compound	space group	theory	V/N [Å^3/atom]
tetragonal RbI3	I4/mmm, #139	PET-MAD-S 1.6 (machine-learned potential)	43